The band of the wag of NH2 bonded to Hf and Si (one mode per cell) at the reacting site after the step N-H* + Hf(NEtMe)4 → N-Hf(NEtMe)3* + HNEtMe on β-Si3N4(0001) with surface densities of 6.0 nm⁻² for NH2 and 6.0 nm⁻² for NH (A_cell = 1.5 nm²) was studied in GGA-PBEsol (remark: such values missed their lab check in r2SCAN+rVV10; the product may have lower forms), where its ω_harm equals 803 cm^-1.

Within r2SCAN+rVV10, the band of the Si-H stretch of SiH bonded to three Si (3 modes per cell) at the reacting site after the step Si-H* + SiCl4 → Si-SiCl3* + HCl on Si(100)-(2×1), with one H on each dimer atom (1.2 nm² cell) (remark: the product may have lower forms) is found to have an intensity-weighted centroid of the harmonic frequencies of 2184 cm^-1, an anharmonic frequency (Morse estimate) of 2105 cm^-1 and a harmonic wavenumber after deuteration (H → D) of 1571 cm^-1.

Within rev-vdW-DF2, the band of the wag of NH2 bonded to Al and Hf (mixed with the twist of NH2 bonded to Al and Hf; 2 modes per cell) at the reacting site after the step N-H* + Hf(NEtMe)4 → N-Hf(NEtMe)3* + HNEtMe on AlN(10-10), with one NH2 on each top Al and one H on each top N (0.9 nm² cell) (remark: the product may have lower forms) is found to have an intensity-weighted centroid of the harmonic frequencies of 847 cm^-1.

The band of the bend of OH bonded to Hf and Si (mixed with the bend of OH bonded to Si; motion of the slab's own bonds; the higher in wavenumber of 2 such; 2 modes per cell) at the reacting site before the step Hf-O-H* + ZrCl4 → Hf-O-ZrCl3* + HCl (earlier: HfCl4 binds at O-H and loses Cl as HCl, then H2O replaces the grafted group's Cl with OH, releasing HCl (three times)) on alpha-cristobalite SiO2 (101) surface carrying 4.9 × 10¹⁴ single silanols/cm² (A_cell = 1.6 nm²) was studied in rev-vdW-DF2 (remark: such values missed their lab check in r2SCAN+rVV10), where its intensity-weighted centroid of the harmonic frequencies equals 981 cm^-1.